First-principles data

[SevenNet-l3i5 (machine-learned potential)] Ta2Ti3C2N3 [P3m1]: shear modulus (Hill average) = 114.8 GPa, Young's modulus (Hill average) = 300.6 GPa, elastic constant C11 = 428.6 GPa, elastic constant C12 = 191.2 GPa, elastic constant C13 = 115.0 GPa, elastic constant C33 = 681.9 GPa
[DFT-r2SCAN] PbAg2Se2 [P-3m1]: shear modulus (Hill average) = 18.29 GPa, Young's modulus (Hill average) = 49.59 GPa, elastic constant C11 = 81.39 GPa, elastic constant C12 = 44.91 GPa, elastic constant C13 = 44.96 GPa
[optB88-vdW] CsLiGeF6 [P312]: shear modulus (Hill average) = 14.02 GPa, Young's modulus (Hill average) = 36.89 GPa, elastic constant C11 = 50.74 GPa, elastic constant C12 = 23.10 GPa, elastic constant C13 = 23.66 GPa
[MACE-MPA-0 (machine-learned potential)] RbScSnBr6 [P312]: shear modulus (Hill average) = 3.84 GPa, Young's modulus (Hill average) = 10.16 GPa, elastic constant C11 = 21.07 GPa, elastic constant C12 = 12.79 GPa, elastic constant C13 = 6.85 GPa, elastic constant C33 = 7.60 GPa
[DFT-r2SCAN] CaHgF4 [P4/mmm]: shear modulus (Hill average) = 30.58 GPa, Young's modulus (Hill average) = 83.10 GPa, highest zone-centre vibration of the computed cell = 390.5 cm⁻¹, energy of mixing from CaF2 and HgF2 in the Fm-3m structure = 1.340 meV/atom, Poisson's ratio (Hill average) = 0.359, longitudinal speed of sound in a polycrystal = 4.702 km/s
[DFT-r2SCAN] MgCd2S2Se [I-4m2]: shear modulus (Hill average) = 17.31 GPa, Young's modulus (Hill average) = 47.21 GPa, elastic constant C11 = 87.70 GPa, elastic constant C12 = 35.92 GPa, elastic constant C13 = 51.10 GPa
[PET-OMat-S (machine-learned potential)] Y2AuGe [Amm2]: shear modulus (Hill average) = 39.41 GPa, Young's modulus (Hill average) = 101.3 GPa, Poisson's ratio (Hill average) = 0.285, longitudinal speed of sound in a polycrystal = 4.113 km/s, transverse speed of sound in a polycrystal = 2.255 km/s, elastic Debye temperature = 259.6 K
[DFT-PBEsol] Ag2GeTe2S [Cmc21]: shear modulus (Hill average) = 13.67 GPa, Young's modulus (Hill average) = 37.63 GPa, highest zone-centre vibration of the computed cell = 305.6 cm⁻¹, energy of mixing from Ag2GeS3 and Ag2GeTe3 in the Cmc21 structure = 24.95 meV/atom, Poisson's ratio (Hill average) = 0.377, longitudinal speed of sound in a polycrystal = 3.418 km/s
[EAM (force field)] ZrNiCuAl [P-6m2]: shear modulus (Hill average) = 24.78 GPa, Young's modulus (Hill average) = 68.97 GPa, energy relative to the F-43m structure = 82.36 meV/atom, Poisson's ratio (Hill average) = 0.392, longitudinal speed of sound in a polycrystal = 4.650 km/s, transverse speed of sound in a polycrystal = 1.962 km/s
[DFT-PBEsol] NaMgHgSb [F-43m]: shear modulus (Hill average) = 25.22 GPa, Young's modulus (Hill average) = 62.68 GPa, elastic constant C11 = 82.97 GPa, elastic constant C12 = 19.35 GPa, elastic constant C44 = 21.59 GPa
[PET-OMAD-S (machine-learned potential)] HfZr2Pt3In3 [Amm2]: shear modulus (Hill average) = 56.67 GPa, Young's modulus (Hill average) = 150.8 GPa, Poisson's ratio (Hill average) = 0.330, longitudinal speed of sound in a polycrystal = 4.224 km/s, transverse speed of sound in a polycrystal = 2.128 km/s, elastic Debye temperature = 266.1 K
[PET-OMat-S (machine-learned potential)] InBi2Te [P-1]: shear modulus (Hill average) = 9.43 GPa, Young's modulus (Hill average) = 22.64 GPa, highest zone-centre vibration of the computed cell = 141.1 cm⁻¹, Poisson's ratio (Hill average) = 0.201, longitudinal speed of sound in a polycrystal = 1.792 km/s, transverse speed of sound in a polycrystal = 1.097 km/s
[PET-OMat-S (machine-learned potential)] ZrRuSe [F-43m]: shear modulus (Hill average) = 76.49 GPa, Young's modulus (Hill average) = 195.3 GPa, elastic constant C11 = 235.4 GPa, elastic constant C12 = 101.0 GPa, elastic constant C44 = 83.39 GPa, Poisson's ratio (Hill average) = 0.277
[PET-MAD-S 1.6 (machine-learned potential)] Ti4C3N [P4/mmm]: shear modulus (Hill average) = 179.2 GPa, Young's modulus (Hill average) = 435.0 GPa, elastic constant C11 = 480.4 GPa, elastic constant C12 = 161.7 GPa, elastic constant C13 = 117.4 GPa, elastic constant C33 = 526.5 GPa
[DFT-PBEsol] PdCuAsS [P4/nmm]: shear modulus (Hill average) = 11.38 GPa, Young's modulus (Hill average) = 32.58 GPa, elastic constant C11 = 99.88 GPa, elastic constant C12 = 74.45 GPa, elastic constant C13 = 65.20 GPa, elastic constant C33 = 105.0 GPa
[DFT-PBEsol] Fr3CsBr4F4 [Amm2]: shear modulus (Hill average) = 7.49 GPa, Young's modulus (Hill average) = 19.90 GPa, Poisson's ratio (Hill average) = 0.328, longitudinal speed of sound in a polycrystal = 2.349 km/s, transverse speed of sound in a polycrystal = 1.189 km/s
[MACE-MPA-0 (machine-learned potential)] Nb3Cr [Immm]: shear modulus (Hill average) = 40.46 GPa, Young's modulus (Hill average) = 113.7 GPa, Poisson's ratio (Hill average) = 0.405, longitudinal speed of sound in a polycrystal = 5.492 km/s, transverse speed of sound in a polycrystal = 2.199 km/s, elastic Debye temperature = 291.8 K
[MACE-MPA-0 (machine-learned potential)] ordered Mg0.5Zn0.5Lu [P4/mmm]: shear modulus (Hill average) = 26.17 GPa, Young's modulus (Hill average) = 66.57 GPa, elastic constant C11 = 74.08 GPa, elastic constant C12 = 38.61 GPa, elastic constant C13 = 40.44 GPa, elastic constant C33 = 55.42 GPa
[PET-OMat-S (machine-learned potential)] AlB3N3P [Cm]: shear modulus (Hill average) = 84.56 GPa, Young's modulus (Hill average) = 215.6 GPa, Poisson's ratio (Hill average) = 0.275, longitudinal speed of sound in a polycrystal = 9.980 km/s, transverse speed of sound in a polycrystal = 5.560 km/s, elastic Debye temperature = 854.2 K
[MACE-MPA-0 (machine-learned potential)] Mg4IrPdGe2 [P-6m2]: shear modulus (Hill average) = 43.89 GPa, Young's modulus (Hill average) = 112.6 GPa, elastic constant C11 = 162.3 GPa, elastic constant C12 = 92.51 GPa, elastic constant C13 = 34.19 GPa, elastic constant C33 = 144.1 GPa
[DFT-r2SCAN] ordered Ga0.5Al0.5As [P2/m]: shear modulus (Hill average) = 42.28 GPa, Young's modulus (Hill average) = 105.0 GPa, Poisson's ratio (Hill average) = 0.242, Vickers hardness (empirical estimate) = 6.385 GPa, longitudinal speed of sound in a polycrystal = 5.332 km/s
[DFT-r2SCAN] GaAl5Sb6 [Pmm2]: shear modulus (Hill average) = 32.78 GPa, Young's modulus (Hill average) = 82.19 GPa, Poisson's ratio (Hill average) = 0.254, Vickers hardness (empirical estimate) = 4.950 GPa, longitudinal speed of sound in a polycrystal = 4.753 km/s
[PET-OMat-S+D3(BJ) (machine-learned potential)] Ga4AlAs3N2 [C2]: shear modulus (Hill average) = 59.00 GPa, Young's modulus (Hill average) = 147.1 GPa, highest zone-centre vibration of the computed cell = 590.8 cm⁻¹, energy of mixing from Ga4AlN5 and Ga4AlAs5 in the I-4 structure = 145.7 meV/atom, Poisson's ratio (Hill average) = 0.246, longitudinal speed of sound in a polycrystal = 5.705 km/s
[PET-OMat-S (machine-learned potential)] ZrTiSn2C4 [P3m1]: shear modulus (Hill average) = 48.70 GPa, Young's modulus (Hill average) = 130.0 GPa, elastic constant C11 = 228.7 GPa, elastic constant C12 = 98.54 GPa, elastic constant C13 = 73.01 GPa, elastic constant C33 = 234.8 GPa